Ni₈Si₂As (Immm)
functional: r2SCAN
average net Bader charge per Ni atom: -0.10 e
average net Bader charge per Si atom: 0.50 e
average net Bader charge per As atom: -0.21 e

ScZrTaO₆ (P4₂nm)
functional: r2SCAN
average net Bader charge per Sc atom: 2.15 e
average net Bader charge per Zr atom: 2.71 e
average net Bader charge per Ta atom: 3.06 e
average net Bader charge per O atom: -1.32 e

Mg₆Rh₅Cu (Immm)
functional: r2SCAN
average net Bader charge per Mg atom: 1.58 e
average net Bader charge per Rh atom: -1.72 e
average net Bader charge per Cu atom: -0.87 e

YCuOSe (P4/nmm)
functional: r2SCAN
average net Bader charge per Y atom: 2.16 e
average net Bader charge per Cu atom: 0.35 e
average net Bader charge per O atom: -1.42 e
average net Bader charge per Se atom: -1.09 e

CaRhIn₄ (Pmma)
functional: r2SCAN
average net Bader charge per Ca atom: 1.38 e
average net Bader charge per Rh atom: -1.10 e
average net Bader charge per In atom: -0.07 e

Ba2Sr2As2O (I4/mmm)
functional: r2SCAN+rVV10
average net Bader charge per Ba atom: 1.33 e
average net Bader charge per Sr atom: 1.41 e
average net Bader charge per As atom: -1.98 e
average net Bader charge per O atom: -1.52 e

EuRuTeO₆ (P3̄1c)
functional: r2SCAN
average net Bader charge per Eu atom: 2.01 e
average net Bader charge per Ru atom: 1.75 e
average net Bader charge per Te atom: 3.29 e
average net Bader charge per O atom: -1.18 e

C₃₂H₂₂O₂ (P1̄)
functional: r2SCAN+rVV10
average net Bader charge per C atom: 0.04 e
average net Bader charge per H atom: 0.05 e
average net Bader charge per O atom: -1.19 e

Zn₂Sc₂O₅ (R3m)
functional: r2SCAN
average net Bader charge per Zn atom: 1.29 e
average net Bader charge per Sc atom: 2.09 e
average net Bader charge per O atom: -1.35 e

La2Pd4CuSb3 (P-4m2)
functional: r2SCAN
average net Bader charge per La atom: 1.62 e
average net Bader charge per Pd atom: -0.71 e
average net Bader charge per Cu atom: 0.01 e
average net Bader charge per Sb atom: -0.14 e

BaSn₂S₄ (Pnma)
functional: r2SCAN+rVV10
average net Bader charge per Ba atom: 1.54 e
average net Bader charge per Sn atom: 1.37 e
average net Bader charge per S atom: -1.07 e

Rb2TiAt6 (Fm-3m)
functional: r2SCAN+rVV10
average net Bader charge per Rb atom: 0.85 e
average net Bader charge per Ti atom: 1.62 e
average net Bader charge per At atom: -0.55 e

Zr₆P₂N (C2/m)
functional: r2SCAN
average net Bader charge per Zr atom: 0.99 e
average net Bader charge per P atom: -2.00 e
average net Bader charge per N atom: -1.92 e

Pd₄CuTe (Cmcm)
functional: r2SCAN
average net Bader charge per Pd atom: -0.15 e
average net Bader charge per Cu atom: 0.28 e
average net Bader charge per Te atom: 0.31 e

CoIr₅Ga₆ (Cmmm)
functional: r2SCAN
average net Bader charge per Co atom: 0.01 e
average net Bader charge per Ir atom: -0.97 e
average net Bader charge per Ga atom: 0.81 e

SrTiRhP₂ (I4̄m2)
functional: r2SCAN
average net Bader charge per Sr atom: 1.46 e
average net Bader charge per Ti atom: 1.49 e
average net Bader charge per Rh atom: -0.53 e
average net Bader charge per P atom: -1.21 e